| Crystal | Space group | Functional | Shear modulus μ [GPa] | Young's modulus of elasticity [GPa] |
|---|---|---|---|---|
| Zr$_3$C$_2$O$_2$ | No. 166 | r2SCAN | 127 | 320 |
| Hf(CN$_2$)$_2$ (hafnium carbodiimide) | No. 148 | r2SCAN | 18 | 48 |
| ZnB₂O₄ | I4̄ | r2SCAN | 111 | 282 |
| GaCa$_3$LiAs$_2$S$_2$ | No. 10 | r2SCAN | 41 | 99 |